Calculated properties

Calculations on K2NiRh2O6 in C2/m with r2SCAN+U yield a site moments (Ni) of 1.54 μB and a site moments (Rh) of -0.47 μB.